Simulation summary

BaSrTiPbO6 (Pmm2, #25), (001) in-plane biaxial strain of +2.4%, no out-of-plane cell relaxation by PET-OMat-S (machine-learned potential) -> energy difference ΔE with respect to the unstrained lattice 14.04 meV per atom, mean in-plane stress σ∥ (positive = tensile) 5.901 GPa
ordered GaSe0.5S0.5, nanosheet, +4% in-plane biaxial strain by CHGNet 0.3.0 (machine-learned potential) -> energy difference ΔE with respect to the unstrained lattice 14.35 meV per atom, mean in-plane 2D stress (positive = tensile) 1.804 N/m
SnHgTeSe, nanosheet, +1.5% in-plane uniaxial strain perpendicular to the shortest lattice vector by GGA-PBE -> energy difference ΔE with respect to the unstrained lattice 1.464 meV per atom, in-plane uniaxial stress (+ tensile, − compressive) 0.711 N/m
Li4NbO4 (I4/m), +3% uniaxial strain along [100], other dimensions held by PET-MAD-S 1.6 (machine-learned potential) -> energy difference ΔE with respect to the unstrained lattice 3.500 meV per atom, tension-positive uniaxial stress 3.647 GPa
InPS4 (I-4), -2% biaxial strain in the (001) plane by LDA -> energy difference ΔE with respect to the unstrained lattice 1.552 meV per atom, mean in-plane stress σ∥ (positive = tensile) -0.476 GPa
LaB2 (P6/mmm, #191), under biaxial strain of -1.5% in the (11-20) plane by GGA-PBEsol (remark: doubtful) -> energy difference ΔE with respect to the unstrained lattice 6.372 meV per atom
HfNbIr2O8 (C2/m, #12), under uniaxial strain of +1% in the [001] direction by SevenNet-0 (machine-learned potential) -> energy difference ΔE with respect to the unstrained lattice 0.254 meV per atom, tension-positive uniaxial stress 0.681 GPa
rock-salt AgCl (Fm-3m), +3% uniaxial strain along [001] by GFN1-xTB (tight binding) -> energy difference ΔE with respect to the unstrained lattice 4.439 meV per atom, tension-positive uniaxial stress 2.110 GPa